Q: What does DFT (LDA) give for a 2D sheet of GaInS2 (R3m) (2 layers thick)?
A: The electron effective mass is 0.20 m_e.

Task: estimate the DFT (PBE) result for an Al_Si center in wurtzite-derived ZnSiN2 (site fraction 1/8).
Answer: substitution energy 1.88 eV

Q: What does DFT (PBEsol) give for a (100) slab of MoWSi4 (C2/m) (15.6 Å thick layer)?
A: The surface energy is 2.73 J/m2.

Task: estimate the rSCAN result for a Sn_Si center in Si4GeC3 (P-43m) (site fraction 1/16) (remark: doubtful).
Answer: density of states within about 0.4 eV of the Fermi level 0.093 states/eV per atom

Q: What does DFT (PBEsol) give for HfCo2Si2 (I4/mmm)?
A: The lattice constant a is 3.689 Å, the lattice constant c is 9.534 Å, the density is 9.024 g/cm³, the mean distance to the nearest neighbour is 2.342 Å and the shortest distance between two atoms is 2.215 Å.

Q: What does AM05 give for Al2Pd (Fm-3m) (remark: doubtful: it includes the strain energy of another functional's geometry)?
A: The formation energy is -0.49 eV/atom.

Q: What does DFT (PBE) give for a neutral Nb_Ta center in NbTaO5 (C2/m) (28 atoms per supercell)?
A: The mean outward shift of the defect site's first shell of neighbours is 0.001 Å and the largest shift of a host atom is 0.035 Å.

Q: What does DFT (LDA) give for Sn2Ge3SiN8 (C2/m)?
A: The calculated widest gap near the Fermi level is 0.916 eV and the calculated gap between filled and empty levels is 0.916 eV.

Task: estimate the HSEsol result for a neutral Ti_Sr center (site 1 of 2) in SnTi2Sr2BaO9 (P3m1) (30 atoms per supercell) (remark: doubtful: the moment doesn't fit the electron count, so bands are partly filled on this k-mesh).
Answer: calculated widest gap near the Fermi level 2.058 eV, calculated gap between filled and empty levels 0.000 eV, net spin moment of the cell 1 μB and largest spin moment on one atom 0.780 μB

Task: estimate the optB88-vdW result for a neutral As interstitial in Sb2AsS2 (C2/m) (30-atom cell, from the pure elements) (remark: doubtful: it includes the strain energy of another functional's geometry).
Answer: formation energy 2.52 eV

Task: estimate the DFT (r2SCAN) result for MgGaInO4 (R3m).
Answer: volume 11.6 Å³/atom

Task: estimate the HSE06@PBE result for a (010) slab of Ga3PAs2 (Imm2) (17.8 Å thick layer).
Answer: calculated band gap 1.51 eV

Task: estimate the DFT (PBEsol) result for a Cl_S center (site 2 of 3) in ZnCd5S5Se (P2) (site fraction 1/10).
Answer: substitution energy 0.65 eV

Q: What does vdW-DF-cx give for a sheet of BiVC2 (P3m1) (2 layers)?
A: The density of states within about 0.2 eV of the Fermi level is 0.523 states/eV per atom.

Task: estimate the HSE06@PBE result for B1 ZnO.
Answer: calculated smallest direct gap 3.467 eV
In the lab, ZnO (P63mc) shows a band gap of 3.2 eV (bulk).

Task: estimate the DFT (r2SCAN) result for Ga2InBP4 (Pmm2).
Answer: lattice constant a 3.726 Å, lattice constant b 3.727 Å and lattice constant c 11.01 Å